CuAlSn2O6 in C2/m, monoclinic by r2SCAN+rVV10 → formation energy from the elements -1.92 eV atom⁻¹
Sc2GaTiO5 in Cm, monoclinic by r2SCAN+U (remark: the magnetic order is undecided) → maximum magnetic moment on an individual atom 0.31 μB, saturation magnetisation μ_0M_s 0.01 T, absolute spin polarisation at the Fermi level 41 %
Ag2Se in I4/m, tetragonal, light: 450, lifetime: 1, gap: own, bands: semilocal, shift: 0.9 by r2SCAN, with r2SCAN's spin-orbit correction and a shift set by hand (remark: with an input set by hand) → computed cell absorber E_g 2.63 eV; vs experiment: Ag2Se (P212121): band gap = 0.07 eV (approximate)
Tl2Sb4S in R-3m by r2SCAN with spin-orbit coupling → E_g (r2SCAN+SOC) 0.00 eV
YMoSe3 in C2/m, monoclinic by r²SCAN → cell volume per atom 22.0 Å³/atom
CaNiO2 in C2/c by r2SCAN+U → bulk modulus 150 GPa
LaAgFe2O6 in R32, rhombohedral by r²SCAN → maximum magnetic moment on an individual atom 3.16 μB, saturation magnetisation μ_0M_s 0.84 T, absolute spin polarisation at the Fermi level 16 %, ferromagnetic stabilization energy relative to the lowest competing magnetic order 33 meV per magnetic atom
CdBr2Cl3 in P-1, no spin by r2SCAN+rVV10 → cell volume per atom 28.2 Å³/atom
TiRu2 in P2_1/m, monoclinic by r²SCAN → magnetic moment 0.00 μB per atom
Pt2O3 in Cmc2_1, orthorhombic by r²SCAN → computed E_g 0.00 eV
Hf5Fe2Cu in R-3m, rhombohedral by the learned potential PET-OMATPES, at its own relaxed structure and not DFT's → volume after relaxation with a machine learning potential 17.80 Å³/atom, formation energy ΔE_f with structures relaxed and evaluated by a machine-learned interatomic potential -0.036 eV atom⁻¹, ΔE_MLIP vs. competing phases (all phases MLIP-relaxed) 111 meV atom⁻¹
Ba2SrCa2(BO3)3Cl in C222_1, orthorhombic by r²SCAN → magnetic moment 0.00 μB per atom